{"formula": "NiY", "sg": "Cmcm", "xc": "r2SCAN", "r2SCAN square-wire resistivity ρ (w = 8 nm, T = 300 K) [uOhm cm]": 26.5}
{"formula": "CuGa3Y", "sg": "I4mm", "xc": "r2SCAN", "r2SCAN square-wire resistivity ρ (w = 8 nm, T = 300 K) [uOhm cm]": 37.6}